When Ga incorporated on the Ge sublattice (Ga_{Ge}) (next to 1 Ge and 3 Si) in ordered Ge0.25Si0.75 [P3m1, trigonal] (on 1 of 9 sublattice sites) is calculated with SevenNet-l3i5 (machine-learned potential), the substitutional energy is 0.2 eV. We ran GGA-PBEsol on CdZn5S4Se2 [Cm, monoclinic] and found that its mean bond length at the Se site for 4-fold coordination is 2.474 Å.